Calculated properties

We ran r²SCAN on EuNi2P4 (Fddd, No. 70) and found that its highest spin moment in any atom-centred sphere is 6.74 μB. When K2AgFeCl6 (P21/c) is calculated with r2SCAN+U+rVV10, the highest spin moment in any atom-centred sphere is 4.02 μB, the average spin splitting within 1 eV below the valence band maximum is 0.015 eV, the mean spin splitting ⟨ΔEs⟩ of the empty bands (lowest 1 eV) is 0.005 eV and the E(best non-AM order) − E(best AM order) is 0.4 meV per magnetic atom.